Computed values

NbSSe in P-6m2, hexagonal (-0.75% (0001) biaxial strain) was studied in PBE+D3(BJ), where its lattice constant a equals 3.333 Å, its lattice constant c equals 23.82 Å, its density equals 5.912 g/cm³, its mean distance to the nearest neighbour equals 2.522 Å, its shortest distance from Se to its first shell of neighbours equals 2.576 Å and its longest distance from Se to its first shell of neighbours equals 2.577 Å.
ReNbTe4 in P3m1, trigonal (at a pressure of 1.5 GPa) was studied in LDA, where its density of states within about 0.2 eV of the Fermi level equals 0.840 states/eV per atom, its spin polarisation near the Fermi level equals 14.17 % and its largest spin moment on one atom equals 0.417 μB.